Simulation summary

[r2SCAN+U fit to orders, mean field] CsFeO₂ (P2₁2₁2₁, No. 19), transition: Néel: molecular-field Néel point (fit to ordered spin states) = 1385 K
[r2SCAN+rVV10 fit to orders, mean field] FeAsO4 (I41md), transition: Néel: molecular-field Néel point (fit to ordered spin states) = 449 K
[r2SCAN+U fit to orders] Cr₂Ta₄O₁₃ (C2/m, No. 12), transition: Néel: molecular-field Néel point (fit to ordered spin states) = 68 K, Weiss constant from a fit to ordered spin states = 68 K, magnon band width W_mag (fit to spin configurations) = 21 meV
[r2SCAN+U fit to orders] TiTcO₄ (I4₁md, No. 109), transition: Néel: molecular-field Néel point (fit to ordered spin states) = 308 K, Weiss constant from a fit to ordered spin states = -587 K, magnon band width W_mag (fit to spin configurations) = 58 meV, spin-wave velocity vsw from exchange constants fitted to different magnetic orders = 10.9 km s⁻¹
[r2SCAN+U fit to orders, mean field] BaFe₂O₄ (P-62c, No. 190), transition: Néel: molecular-field Néel point (fit to ordered spin states) = 1408 K
[r2SCAN+U fit to orders, mean field] Ni₄CoO₅ (I4/m, No. 87), transition: Néel: molecular-field Néel point (fit to ordered spin states) = 462 K
[r2SCAN+U fit to orders] Fe₂O(PO₄) (I4₁md, No. 109), transition: Néel: molecular-field Néel point (fit to ordered spin states) = 872 K, Weiss constant from a fit to ordered spin states = 511 K, magnon band width W_mag (fit to spin configurations) = 215 meV, spin-wave velocity vsw from exchange constants fitted to different magnetic orders = 9.8 km s⁻¹
[r2SCAN+U+rVV10 fit to orders] hematite (Fe₂O₃), transition: Néel: molecular-field Néel point (fit to ordered spin states) = 1043 K, Weiss constant from a fit to ordered spin states = -1070 K, magnon band width W_mag (fit to spin configurations) = 112 meV, spin-wave velocity vsw from exchange constants fitted to different magnetic orders = 33.9 km s⁻¹ [observed: Curie-Weiss temperature -2000 K (hematite)]
[r2SCAN fit to orders] Mn3SeS2 (Cmcm), transition: Néel: molecular-field Néel point (fit to ordered spin states) = 713 K, Weiss constant from a fit to ordered spin states = -1090 K, magnon band width W_mag (fit to spin configurations) = 90 meV, spin-wave velocity vsw from exchange constants fitted to different magnetic orders = 41.0 km s⁻¹